Simulation summary

HSE06-D3(BJ)//r2SCAN+rVV10 run on Ge(111) with a single hydrogen atom chemisorbed on each first-layer germanium atom, etch step (*Ge)GeH2F + HF(g) + H2O(g) → *GeH + GeH2F2(g) + H2O(g) (HF breaking the last Ge-Ge back bond, with H2O as the proton's relay), simulation cell of 1.25 nm² (remark: its k-points omit Γ, so the gap may be too wide; the saddle covers only part of the step) finished: calculated gap of the thin slab with its surface states (at the transition state) = 1.77 eV
HSE06-D3(BJ)//r2SCAN+rVV10 run on silicon (001)-2x1 passivated with hydrogen except at the sites involved, reaction Br* + H* → HBr(g) (recombinative desorption) at facing atoms of two dimer rows (Si-Br and Ge-H), in-plane supercell area of 2.36 nm² (remark: its k-points omit Γ, so the gap may be too wide) finished: calculated gap of the thin slab with its surface states (before the step) = 2.40 eV, highest occupied level of the slab (before the step, relative to vacuum) = -5.72 eV, lowest unoccupied level of the slab (before the step, relative to vacuum) = -3.32 eV, calculated gap of the thin slab with its surface states (after the step, with any gaseous product gone) = 1.39 eV, highest occupied level of the slab (after the step, with any gaseous product gone, relative to vacuum) = -5.31 eV, lowest unoccupied level of the slab (after the step, with any gaseous product gone, relative to vacuum) = -3.92 eV